baddeleyite-type HfO2, pair made of Y substituting for Hf and a H interstitial defect, charge 0, C1 symmetry, local vibrational mode: the highest of 2, mainly a stretch of O-H by HSE06 at r2SCAN's lattice → wave number within the harmonic approximation 3583 cm⁻¹
gaseous IrF(NH2)⁺, triplet, cation of: amidofluoroiridium by ωB97M-V//ωB97X-D3(BJ) → electronic spin-state splitting E_quintet − E_triplet 0.53 eV
reaction Ru(EtCp)(dmpd)* → Ru(cyclo[C(CHCH3)CHCHCHCH])(dmpd)* + H* on Ru(0001) precovered with 5.0 H per nm², 1.59 nm² cell, dmpd: 2,4-dimethylpentadienyl by harmonic transition-state theory on r2SCAN+rVV10//rev-vdW-DF2 (remark: the same calculation in rev-vdW-DF2 missed its lab check on clean surfaces' barriers; the search may have missed a lower arrangement of the layer; any barrier to entering the layer is left out; may be too fast, as any rise to the separated fragments isn't counted) → log₁₀ of the reaction probability per gas-surface collision at 300 °C, without blocking by the layer 0.0
hydrogen outdiffusion at the copper (111) surface, the most weakly bound atom of an adsorbed layer of 9.9 H atoms/nm² (5 per cell), with the others left on the surface, from its most stable site 2.15 to 4.3 Å deep to that up to 2.15 Å deep by BEEF-vdW on rescaled rev-vdW-DF2 geometries (remark: not checked against measurements) → E_a (overall, without ZPE) 0.26 eV
(0001) surface of β-Si3N4 terminated by OH (6.0 nm⁻²) and NH (6.0 nm⁻²), etch step (*N)2(*NH)Si(OH) + H2O(g) → (*N)(*NH)Si(OH)2 + *NH (H2O breaking the Si-N back bond (to *N)), 1.50 nm² cell by HSE06-D3(BJ)//r2SCAN+rVV10 (remark: r2SCAN+rVV10 missed its lab check on barriers; the surface is metastable, as it has a lower form) → activation barrier relative to the adsorbed reactants 2.04 eV, TS energy relative to isolated reactants 1.46 eV, energy barrier for the reverse reaction 0.85 eV
clean amorphous InGaZnO4, C atom (in C2H5; bonded to 3 H and C) of reacted AlEt3 (split into C4H10Al (on O) and C2H5 (on Ga)), coverage 0.86 per nm² by r2SCAN ΔSCF on r2SCAN+rVV10 geometries (remark: its lab check passed, but had no case like this; one small patch, and a learned potential made the glass; other products may be lower) → C 1s core-electron binding energy (CEBE) from the adsorbate-free substrate's vacuum level on a scale anchored to one measured line 290.62 eV
bulk ZrF4 (space group C2/c), etch reaction ZrF4(s) + Hacac(g) → ZrF3(acac)(g) + HF(g) by RPBE//r2SCAN+rVV10 (remark: only r2SCAN+rVV10 has a lab check's verdict) → overall energy of reaction per atom etched 0.48 eV
CoCl2(10-14) surface, reaction Co* + 2 Cl* + HNMe2(g) → Co vacancy + CoCl(NMe2)(g) + HCl(g) at a top Co atom (originally bonded to 5 Cl), 1.49 nm² cell by RPBE//r2SCAN+rVV10 (remark: r2SCAN+rVV10 missed its lab check on which materials etch) → overall energy of reaction per atom etched 1.68 eV
SiH2SiH2 adsorbed on the Mo (111) facet by RPBE//rev-vdW-DF2 (remark: the same calculation in rev-vdW-DF2 missed its lab check) → formation energy referenced to gas-phase SiH4 and H2 -2.38 eV
bare Ru(0001) vs. a-SiO2 (4.1 OH/nm²), initial uptake of tricarbonyl(1,3-cyclohexadiene)ruthenium after the inhibitor aniline (100 Pa; a layer with a one-molecule gap in each cell wherever it stays), precursor at 10 Pa by transition-state theory on r2SCAN+rVV10 (no better than guessing on published processes) (remark: this method missed its lab check on sticking probabilities; first steps on ideal surfaces, not a film's selectivity; one patch of a glass that a learned potential made; the limits are for a further step that takes 1 s or no time; the slab has a lower form; this approach missed its lab check on selectivity; uptake on Ru(0001) may be too high; uptake on SiO2 may be too low) → lower limit of log10 of the uptake-rate ratio Ru(0001)/SiO2 at 150 °C 4.6, lower limit of log10 of the uptake-rate ratio Ru(0001)/SiO2 at 250 °C 4.8, lower limit of log10 of the uptake-rate ratio Ru(0001)/SiO2 at 350 °C 4.9, upper bound on log10 of the uptake-rate ratio, Ru(0001) to SiO2, at 150 °C 12.4, upper bound on log10 of the uptake-rate ratio, Ru(0001) to SiO2, at 250 °C 13.5, upper bound on log10 of the uptake-rate ratio, Ru(0001) to SiO2, at 350 °C 12.0
BN (space group F-43m, cubic), P substituting for B, charge +1, 1 unpaired electron, no free-carrier scattering, 1e20 defects/cm³ by r2SCAN + T-matrix and Boltzmann transport (remark: this method missed its lab check on dopants that give free carriers; the defect's scattering is probably a little low; leaves out scattering by the defect's spin or reorientation) → mean defect scattering rate of 3 THz phonons 0.11 ns⁻¹, mean defect scattering rate of 4 THz phonons 0.36 ns⁻¹, mean defect scattering rate of 6 THz phonons 2.2 ns⁻¹, mean defect scattering rate of 8 THz phonons 9.9 ns⁻¹, mean defect scattering rate of 12 THz phonons 170 ns⁻¹, mean defect scattering rate of 16 THz phonons 130 ns⁻¹
crystalline ZnCl2 (space group Pna21), etch reaction ZnCl2(s) + 2 Hacac(g) → Zn(acac)2(g) + 2 HCl(g) by HSE06-D3(BJ)//r2SCAN+rVV10 (remark: only r2SCAN+rVV10 has a lab check's verdict) → overall energy of reaction per atom etched 1.97 eV
Si, Os interstitial defect, charge -1, spin 1/2, about D2d symmetry, nucleus: Si with 4 Si at 2.35 to 2.36 Å, 5.95 Å from the atom with the most spin, mean of 4 alike by DD-PBE0 on HSE06 geometries → integrated spin magnetization in the atom's Voronoi volume -0.001 electrons
Pt, vanadium substitutional by GGA-PBEsol (remark: this method missed its lab check) → isotropic elastic dipole (positive for lattice expansion) -4.6 eV
NdLuO3 with the perovskite structure, stress-free, space group Pnma, pseudocubic axes a ≤ b ≤ c, single domain at 0 K and fixed strain by GGA-PBEsol (remark: not checked against measurements) → relative permittivity ε_r in the c direction from the D–E chord between ±1 MV/cm 29.0, polarization change ΔP along c under an applied field of 1 MV/cm 2.48 μC/cm2, energy storage density at 1 MV/cm along c 1.23 J/cm³
bare W(110) versus amorphous SiO2 with 4.1 OH per nm², initial uptake of (cyclopentadienyl)tris(dimethylamido)hafnium after the inhibitor thiophene (100 Pa; a full layer wherever it stays), precursor at 10 Pa by transition-state theory on r2SCAN+rVV10 (no better than guessing on published processes) (remark: this method missed its lab check on sticking probabilities; first steps on ideal surfaces, not a film's selectivity; one patch of a glass that a learned potential made; the slab has a lower form; this approach missed its lab check on selectivity; uptake on W(110) is rough) → log10 of the W(110)/SiO2 uptake rate ratio at 150 °C -11.9, log10 of the W(110)/SiO2 uptake rate ratio at 250 °C -11.7, log10 of the W(110)/SiO2 uptake rate ratio at 350 °C -11.6
dissociative ionization channel Sr(allyl)(g) + e⁻ → Sr⁺(g) + allyl(g) + 2 e⁻ by B2GP-PLYP-D3(BJ)//ωB97X-D3(BJ) (remark: not checked against measurements) → 0 K thermochemical limit for the reaction 7.21 eV
gas-phase dissociative ionization e⁻ + HfEtCl → HfCl + C2H5⁺ + 2 e⁻ by r2SCAN-D4//ωB97X-D3(BJ) (remark: not checked against measurements; the spin-orbit correction may lower a closed shell slightly too much) → 0 K thermochemical limit for the reaction 11.18 eV
Cl segregant at the N-terminated Cu(111)/WC-type TaN(0001) coincidence interface, substituting for Cu 2.9 Å from the interface plane, one solute atom per 0.66 nm², matched at 4:3 surface cells, rotated by 30°, TaN strained by -0.6% and -0.6% by r²SCAN (remark: not checked against measurements; an idealized interface, with no sites tried inside the TaN) → segregation energy from substitutional solution in bulk copper (negative when the solute is bound) 0.15 eV
organosilicate glass (SiCOH) with two methyl groups to three Si (modelled as Si27C18O45H54), reaction Si-O + H2S → Si-SH + H-O of one molecule with one Si-O bond, lowest found in a search over such bonds by PBE0-D3(BJ) on r2SCAN+rVV10 geometries (remark: the same calculation in r2SCAN+rVV10 missed its lab check on reaction energies; the glass is a bond-switching model) → reaction energy relative to the gas-phase molecule and the pristine glass (negative = exothermic) 0.12 eV
bare RuAl(110) surface, surface Ru atom (bonded to 6 Al and 4 Ru, and to Cl and Ga of the adsorbate; 0.2 Å above the adsorbate-free surface's top heavy atom) beside reacted GaCl3 (split into ClGa (on Ru) and 2 × Cl (on Al and Ru)), coverage 1.00 per nm² by r2SCAN on r2SCAN+rVV10 geometries (remark: other products may be lower) → ground-state Bader charge of Ru -1.53 e, net Bader charge of the core-ionized ruthenium atom, core-hole charge included -1.40 e
CoSi2(335) surface, fluorite structure, unreconstructed, terrace ending in a whole Si-Co-Si layer, vicinal to (111), second lowest-energy edge termination in PBEsol at midway chemical potentials, whose least coordinated atom is Si with 5 neighbours, stoichiometric by RPBE on rescaled PBEsol geometries (remark: not checked against measurements) → work function Φ 4.8 eV
Ta(CH3)2(NH2)Cl2* → Ta(CH3)(NH2)Cl2* + CH3* on TaN(10-11) (ε phase, N-term.) by harmonic transition-state theory on rev-vdW-DF2 (remark: this method missed its lab check on barriers) → log10 of the forward rate constant in s⁻¹ at 200 °C 9.4, log10 of the forward rate constant in s⁻¹ at 300 °C 10.1, log10 of the forward rate constant in s⁻¹ at 400 °C 10.6, log10 of the backward rate constant in site⁻¹ s⁻¹ at 300 °C and unit coverages -0.1
aqueous Si-C scission with OH⁻ as the etching species (Si(NH2)3-CH2SiH3 cluster for SiCN), 3 further explicit waters, etchant at 1 mol/L, associative path by LC-ωPBE-D3(BJ)/SMD//B3LYP-D4 (remark: this method missed its lab check) → overall free-energy barrier ΔG‡ (25 °C, largest climb from the reactants or any earlier minimum) 120.1 kJ mol⁻¹, log₁₀(k_TST/s⁻¹) per bond (25 °C, [etchant] = 1 M) -8.2